Simulation summary

PBEsol predicts that P on a Si site at the Σ5 (210)[001] symmetric tilt grain boundary of CaF2-type NiSi2 (1.30 nm² per solute atom) (remark: not checked against measurements) has an E_seg at the most stable segregation site, relative to a substitutional site in bulk NiSi2 (negative if bound) of -0.69 eV.